Simulation summary

When Nb in place of one Ni atom 0.1 Å below the Ni/Si-terminated NiSi(010) surface (axes b < a < c) is calculated with rev-vdW-DF2, the perpendicular height of niobium measured from the outermost atoms of the clean surface is 0.40 Å, the off-center displacement of Nb is 0.77 Å, the r(Nb–nearest Si) is 2.48 Å, the r(Nb–nearest Ni) is 2.70 Å, the net charge on niobium (Bader partitioning) is 0.81 e and the maximum displacement of the host atoms is 0.23 Å. We ran r²SCAN-D4/SMD//B3LYP-D4 with 12 explicit outer waters on Au(NH2OH)(H2O)+ + NH2OH = Au(NH2OH)2+ + H2O (aqueous) (ligand, in any protonation state: hydroxylamine) (remark: the same calculation in ωB97M-V/SMD missed its lab check; the method's mean absolute error on like measurements is 2.9 log units) and found that its decadic logarithm of the complexation constant at 25 °C is 7.7. We ran r²SCAN-D4//ωB97X-D3(BJ) on the gas-phase dissociative electron attachment e⁻ + VCpF → VCp⁻ + F (remark: not checked against measurements; a ground state's spin is unsure) and found that its minimum energy thermochemically required for the reaction at 0 K is 6.11 eV. We ran DD-PBE0 on HSE06 geometries on F on O's site next to Ti on Hf's site in HfO2 (Pca21) (charge -1, spin 1, on the O site with 3 Hf at a mean 2.10 Å, about C1 symmetry, nucleus: F with 1 Ti at 2.20 Å, 2 Hf at 2.20 to 2.23 Å and 1 O at 2.45 Å, part of the defect, 2.2 Å from the atom with the most spin) (remark: the electron may be partly the host's own) and found that its ¹⁹F isotropic hyperfine interaction A_iso is -3.26 MHz, its ¹⁹F dipolar hyperfine coupling T (A∥ = A_iso + 2T) is -3.24 MHz and its spin density integrated over the atom's Voronoi cell is 0.035 electrons. When the reaction cyclo[CH(O)CHCHCHCH]* → (Cp)* + O* on Rh(111) precovered with 9.9 O per nm² (supercell area of 1.01 nm²) is calculated with r²SCAN+rVV10//rev-vdW-DF2 (remark: not checked against measurements; the layer rearranges into a higher form than its reference, and a lower one may exist; the search may have missed a lower arrangement of the layer; the slab's lower magnetic state isn't used), the reaction energy at infinite separation of the adsorbed species is -0.65 eV. When a Zn atom (bonded to 4 O; 2.69 Å from the defect) at an O vacancy holding one H (charge -1; as H on metal; the missing O was bonded to 2 In and 2 Zn; nearest metals In at 1.7 Å, In at 2.1 Å, Zn at 2.3 Å, Zn at 2.3 Å and In at 3.2 Å) in non-crystalline In–Ga–Zn oxide with [In]:[Ga]:[Zn] = 4:2:3 is calculated with DFT (r2SCAN) (remark: such values missed their lab check; a learned potential made the glass; metals trap two of the electrons, and in HSE06 such forms are almost never as stable as charge +1), the ⁶⁷Zn C_Q is 26.1 MHz and the electric field gradient asymmetry parameter is 0.67. When an O atom (bonded to 2 In and 1 Ga; to 1 In and 2 Ga without the defect; 2.47 Å from the defect) at interstitial H (charge -1; as H on metal; nearest metals In at 1.8 Å, In at 2.3 Å, Ga at 2.4 Å, Ga at 2.7 Å and Ga at 3.1 Å) in non-crystalline In–Ga–Zn oxide with [In]:[Ga]:[Zn] = 1:3:2 is calculated with DFT (r2SCAN) (remark: not checked against measurements; a learned potential made the glass; usually not the lowest form at this charge; includes a lasting rearrangement of the glass; without the cell's charged background, about 0.2 eV higher per unit of positive charge; with the core hole its sign may differ), the initial-state O 1s core-level binding energy shift relative to the O average in the defect-free film is -0.30 eV and the defect-induced initial-state shift in the O 1s binding energy of the same atom is -0.39 eV. When Fe_i in MgAl2O4 spinel (Fd-3m, #227) is calculated with DD-RSH-CAM (remark: a lower state may be missing; this method missed its lab check on levels), the ZPL position for electron capture by a center of charge +3 is 5.46 eV, the reorganisation energy λ for electron capture by a centre of charge +3 is 1.51 eV, the ⟨ħω⟩ (e⁻ capture, initial q = +3) is 74 meV, the classical ΔE_b for nonradiative electron capture at charge +3 is 2.57 eV, the PL peak position for radiative electron capture by the +3 charge state is 3.94 eV and the FWHM at room temperature of the luminescence from electron capture by a centre of charge +3 is 0.84 eV. When Rh on Zr's site in monoclinic ZrO2 (P21/c) (charge -2, spin 1/2, about C1 symmetry, nucleus: O with 3 Zr at 2.04 to 2.20 Å, 4.63 Å from the atom with the most spin) is calculated with r²SCAN on HSE06 geometries (remark: this charge is never the stable one; in a test radical the isotropic part was over 25% off the all-electron value), the ¹⁷O Fermi contact term is -1.89 MHz and the ¹⁷O anisotropic hfi parameter (A∥ − a)/2 is -0.78 MHz. We ran LC-ωPBE on a near-interface dangling-bond defect on a Si atom bonded to two other Si atoms and one O, in Al-doped HfO2/SiO2 on (001) silicon (0.4 Å into the Si from interface 4, the lower (001) face of Si against SiO2, total charge 0, reaction: Si• + H2 → Si-H + H) (remark: one path at one site in one model; an end point may not be fully relaxed; the same calculation in HSE06 missed its lab check) and found that its ΔE_rxn (separated reactants → separated products) is 0.78 eV. When the reaction Si2Cl6* → 2 SiCl3* on Ni-terminated δ-Ni2Si(100) (axes b < a < c) precovered with 22.9 Ni per nm² (supercell area of 1.05 nm²) is calculated with r²SCAN+rVV10//rev-vdW-DF2 (remark: the same calculation in rev-vdW-DF2 missed its lab check on clean surfaces' barriers; may include the slab's own magnetism; the path may rise further; only an estimate, as no saddle converged; further bonds break past the saddle), the intrinsic activation energy of the surface step, from the adsorbed reactant is 0.39 eV and the transition-state level on the energy profile, with the gas-phase reactant as zero is -1.14 eV. When P21/c-phase Hf0.5Zr0.5O2 with 12.5% of cation sites Gd, 6.25% of cation sites Si and 3.12% of O sites vacant to compensate charge (fully relaxed Hf13Zr13Gd4Si2O62 supercell, one special quasi-random structure) is calculated with DFT (PBEsol), the mean static relative permittivity at constant strain is 18.6, the minimum principal static dielectric constant (clamped, constant strain) is 16.2, the intermediate principal value of the clamped static dielectric tensor is 19.1 and the largest principal low-frequency dielectric constant, clamped (fixed strain) is 20.4. We ran LAK on r²SCAN geometries on an O atom (bonded to 3 In and 1 Zn; 2.88 Å from the defect) at interstitial H (charge +1; as a hydroxyl; nearest metals Zn at 2.5 Å, In at 2.6 Å, In at 2.6 Å, In at 3.3 Å and Zn at 3.4 Å) in non-crystalline In–Ga–Zn oxide with [In]:[Ga]:[Zn] = 4:1:1 (remark: such values missed their lab check; a learned potential made the glass) and found that its ¹⁷O NMR quadrupolar coupling parameter C_Q is -1.46 MHz. We ran DD-RSH-CAM on Cr on Si's site in Si2CN4 (Aea2) and found that its nearest-neighbour distance d_NN of Cr (neighbour: N), charge -1 is 1.93 Å, its Cr dopant offset from the lattice site at q = -1 is 0.24 Å, its nearest-neighbour distance d_NN of Cr (neighbour: N), charge -2 is 2.02 Å, its Cr dopant offset from the lattice site at q = -2 is 0.34 Å, its nearest-neighbour distance d_NN of Cr (neighbour: N), charge -4 is 2.04 Å and its Cr dopant offset from the lattice site at q = -4 is 0.60 Å. When the band of the twist of NH2 bonded to Hf and Si (mixed with the rock of NH2 bonded to Hf and Si; one mode per cell) at the reacting site after the step N-Hf(NH2)(NEtMe)2* + NH3 → N-Hf(NH2)2(NEtMe)* + HNEtMe (earlier: Hf(NEtMe)4 binds at N-H and loses NEtMe as HNEtMe, then NH3 replaces the grafted group's NEtMe with NH2, releasing HNEtMe) on NH2/NH-terminated β-Si3N4(0001) (6.0 NH2 nm⁻², 6.0 NH nm⁻²) (1.5 nm² surface cell) is calculated with DFT (PBEsol) (remark: such values missed their lab check in r2SCAN+rVV10; the product may have lower forms), the harm. freq. is 883 cm-1. We ran HSE06+D3(BJ) on an S vacancy with added Cl near the interface of amorphous SiO2 on monolayer MoS2 (distance to interface 1 = 1.5 Å, in 1L-MoS2) (remark: one site in one model; not checked against measurements) and found that its binding energy with respect to atomic Cl (positive = exothermic binding), q = +1 → +1 is 5.08 eV, its binding energy with respect to atomic Cl (positive = exothermic binding), q = 0 → 0 is 3.62 eV, its ΔE_b (positive if bound) vs. a free Cl atom, E_F = E_v of monolayer MoS2 is 5.02 eV and its E_b relative to an isolated Cl atom (positive if bound), E_F at midgap of monolayer MoS2 is 3.96 eV. When Cd_Ge in Ge (at the measured lattice, charge -1, spin 1/2, about Cs symmetry, nucleus: Ge with 4 Ge at 2.45 Å, 3.93 Å from the atom with the most spin, mean of 2 alike) is calculated with DD-PBE0 on HSE06 geometries (remark: probably depends on the cell's size; sensitive to the k-mesh; the isotropic part lacks core polarization), the isotropic hyperfine coupling A_iso of the ⁷³Ge nucleus is -3.42 MHz and the b(⁷³Ge) (hyperfine tensor with A∥ = a + 2b) is -1.88 MHz. We ran ωB97M-V/C-PCM//B3LYP-D4 on the aqueous cleavage of the Si-C bond of Si(OH)3-CH3 (a cluster model of a low-k organosilicate) by HF (6 further explicit waters, etchant at 1 mol/L, associative path) (remark: this method missed its lab check) and found that its overall free-energy barrier ΔG‡ (25 °C, largest climb from the reactants or any earlier minimum) is 174.3 kJ mol⁻¹ and its log10 of the per-bond transition state theory rate in s⁻¹ at 25 °C in 1 M etchant is -17.7. We ran r²SCAN+rVV10 on r²SCAN geometries on molybdenum interstitial in amorphous ZrO2 (charge: 0, configurational average over supercells) (remark: not checked against measurements; a learned potential made the glass; an electronic state is unsure) and found that its effective migration barrier over 10 Å, measured from the lowest site is 3.35 eV. We ran r²SCAN+rVV10//rev-vdW-DF2 on CH3C(CH2)CH3 on Al-terminated NiAl(100) (remark: the same calculation in rev-vdW-DF2 missed its lab check) and found that its adsorption energy (negative values indicate binding) is -1.68 eV and its ΔE_f [CH4(g)/H2(g) reference] is 2.02 eV. When an O atom (bonded to 3 Ga; 2.60 Å from the defect) at an O vacancy with two H 4.2 and 7.2 Å away (charge +2; as one H on metal and a hydroxyl; the missing O was bonded to 3 Ga; the metals nearest to the vacant site are Ga at 1.9 Å, Ga at 2.2 Å, Ga at 2.3 Å, Ga at 3.0 Å and Ga at 3.0 Å) in a-In-Ga-O (cation ratio In:Ga = 1:5) is calculated with LAK on r²SCAN geometries (remark: such values missed their lab check; a learned potential made the glass), the ¹⁷O NMR quadrupolar coupling parameter C_Q is 5.69 MHz. We ran HSE06 on r²SCAN geometries on an O atom (bonded to 3 In; 3.77 Å from the defect) at interstitial H (charge +1; as a hydroxyl; nearest metals Ga at 2.4 Å, In at 2.6 Å, Zn at 2.9 Å, In at 3.1 Å and In at 3.2 Å) in non-crystalline In–Ga–Zn oxide with [In]:[Ga]:[Zn] = 5:1:6 (remark: such values missed their lab check; a learned potential made the glass) and found that its ¹⁷O NMR quadrupolar coupling parameter C_Q is 5.79 MHz. When Si_i in rhombohedral Sb2Te3 is calculated with hybrid DFT (HSE06), the nearest-neighbour distance d_NN of Si (neighbour: Te), charge +4 is 2.49 Å. When Mo_i in CdTe is calculated with hybrid DFT (HSE06) (remark: a lower state may be missing; a further charge may be stable; this method missed its lab check), the lowest stable net charge is 0.00 e.